First-principles data

trigonal K<sub>3</sub>Zn<sub>2</sub>GaSb<sub>3</sub> (space group P31m, trigonal)
functional: r²SCAN+rVV10
atomic volume: 31 Å³/atom

skutterudite IrAs<sub>3</sub>
functional: GGA-PBE
formation energy per atom: -0.4 eV per atom

triclinic NiMn<sub>2</sub>Cl<sub>6</sub> (space group P-1, triclinic)
functional: r²SCAN+U
volumetric mass density: 3.25 g/cm3

cubic FeNiP (space group F-43m, cubic), non-spin-polarized
functional: r²SCAN
formation energy per atom: -0.4 eV per atom

rhombohedral KPd<sub>3</sub>As<sub>2</sub> (space group R-3m, rhombohedral)
functional: r²SCAN
formation energy per atom: -0.4 eV per atom

orthorhombic Cu<sub>2</sub>CdHfTe<sub>4</sub> (space group Pma2, orthorhombic)
functional: HSEsol
total magnetic moment per atom: 0.0 μB per atom

orthorhombic RaLa<sub>2</sub>CoO<sub>5</sub> (space group Immm, orthorhombic)
functional: r²SCAN+U
formation energy per atom: -3.0 eV per atom

rhombohedral NiMnS<sub>2</sub> (space group R3m, rhombohedral)
functional: r²SCAN
total magnetic moment per atom: 0.8 μB per atom